According to r2SCAN with a full core hole, an O atom (neighbours Zn at 1.97 Å (which has 4 O), In at 2.07 Å (6 O), In at 2.14 Å (5 O)) in amorphous InGaZnO4 of low density (5.24 g/cm³) (defect-free, quenched sample 3, 1 eV broadening, energy scale calibrated to ZnO's measured peak) (remark: such values missed their lab check; a learned potential made the glass) has an O K-edge onset energy (σ = 0.25 Mb) of 531.00 eV, a spectral centroid E_c of the oxygen K-edge absorption in the range 528 to 548 eV of 538.48 eV, an energy position of peak 1 of 5 in the O K-edge X-ray absorption near-edge structure of 532.4 eV, an O K-edge XAS peak position (peak 2 of 5) of 537.6 eV, an O K-edge absorption peak energy (3rd of 5 peaks) of 542.3 eV and a photon energy of the 4th of 5 absorption maxima at the oxygen K edge of 544.9 eV.